PBEsol+DMFT predicts that C6Ta2V3W in C2/m has a maximum dynamically screened moment of a d shell in the paramagnetic state of 0.181 Bohr magnetons and a largest instantaneous d-electron local moment of 1.764 Bohr magnetons.
PBEsol+DMFT predicts that Na2H4NiSe2O10 in P-1 has a maximum dynamically screened moment of a d shell in the paramagnetic state of 1.880 Bohr magnetons and a largest instantaneous d-electron local moment of 1.912 Bohr magnetons.
PBEsol+DMFT predicts that Fe3Ni4Pt4 in Immm has a maximum dynamically screened moment of a d shell in the paramagnetic state of 2.636 Bohr magnetons and a largest instantaneous d-electron local moment of 2.849 Bohr magnetons.
PBEsol+DMFT gives the Al3Co2Fe (110) surface in P4/mmm (t_film = 6.0 Å) a maximum dynamically screened moment of a d shell in the paramagnetic state of 1.595 Bohr magnetons, a largest instantaneous d-electron local moment of 2.154 Bohr magnetons and a quasiparticle mass renormalization of 3.268.
PBEsol+DMFT predicts that the FeGe2In3Sc3 (10-10) surface in P-62m (t_film = 6.1 Å) has a maximum dynamically screened moment of a d shell in the paramagnetic state of 1.659 Bohr magnetons, a largest instantaneous d-electron local moment of 2.186 Bohr magnetons and a quasiparticle mass renormalization of 2.923.
PBEsol+DMFT gives the Mg2Rh2Sr (100) surface in P4/mbm (t_film = 3.9 Å) a maximum dynamically screened moment of a d shell in the paramagnetic state of 0.048 Bohr magnetons, a largest instantaneous d-electron local moment of 0.891 Bohr magnetons and a quasiparticle mass renormalization of 1.075.
PBEsol+DMFT gives Al4TaTi in Cmcm a maximum dynamically screened moment of a d shell in the paramagnetic state of 0.129 Bohr magnetons, a largest instantaneous d-electron local moment of 1.636 Bohr magnetons and a quasiparticle mass renormalization of 1.088.
PBEsol+DMFT gives the (100) surface of TaMoO4 in Cmmm (6.9 Å film) a maximum dynamically screened moment of a d shell in the paramagnetic state of 1.179 Bohr magnetons and a largest instantaneous d-electron local moment of 1.932 Bohr magnetons.